Calculated properties

When CaO2 (C2/c) is calculated with DFT-r2SCAN, the shear modulus is 47 GPa and the elastic modulus is 123 GPa. When rhombohedral Ti3Fe3Al2 (R-3m, #166) is calculated with DFT-r2SCAN, the bulk elastic modulus is 126 GPa. We ran DFT-r2SCAN on tetragonal Cu2TaPdTe4 (P-42m, #111) and found that its shear modulus is 8 GPa and its elastic modulus is 21 GPa. When paraelectric LiNbO3 is calculated with r²SCAN+rVV10, the formation energy is -2.80 eV per atom. In experiments on LiNbO3 (R3c), the formation enthalpy is -1338 kJ/mol. We ran r²SCAN+rVV10 on rhombohedral Nb7S12F (R3, #146) and found that its bulk elastic modulus is 68 GPa. When trigonal Cs3HfMo2(SO4)6 (P3, #143) is calculated with r²SCAN+U, the volume per atom is 16.3 Å3/atom. When rhombohedral WMoO6 (R3, #146) is calculated with r²SCAN+U, the volume per atom is 13.4 Å3/atom. When orthorhombic MgZn3O4 (Cmcm, #63) is calculated with DFT-r2SCAN, the shear modulus is 35 GPa and the elastic modulus is 97 GPa.